{"formula": "CaBe2As2", "sg": "P-3m1", "case": "(11-20) surface, 5.7 Å film", "xc": "HSE06 hybrid DFT", "ionization potential [eV]": 4.54}
{"formula": "Mg1 Pb1 Se1 Te1", "sg": "R3m", "case": "(11-20) face, 4.3 Å film", "xc": "HSE06@PBE", "ionization potential [eV]": 5.63}
{"formula": "In1 N3 Sc1 Y1", "case": "(010) film, about 7 Å thick (on the ordered crystal's own axes), with Ga for the outermost Y", "xc": "rev-vdW-DF2", "ionization potential [eV]": 4.88}
{"formula": "ordered GeSe0.5S0.5", "case": "sheet", "xc": "DFT (PBE)", "ionization potential [eV]": 4.67}
{"formula": "fergusonite YNbO4", "sg": "C2/c", "case": "(010) surface, 5.5 Å film", "xc": "DFT (PBE)", "ionization potential [eV]": 6.81}
{"formula": "As3 N4 Sb1", "case": "sheet", "xc": "DFT (PBE)", "remark": "doubtful", "ionization potential [eV]": 4.78}
{"formula": "Al1 Ga1 In1 Sb3", "sg": "Imm2", "case": "(0 1 0) face, 4.4 Å film", "xc": "DFT (PBEsol)", "ionization potential [eV]": 4.89}
{"formula": "Bi1 Ir2 Nb1 S8", "sg": "Pmn21", "case": "sheet, 1 layer", "xc": "PBE+D3(BJ)", "remark": "doubtful", "ionization potential [eV]": 5.79}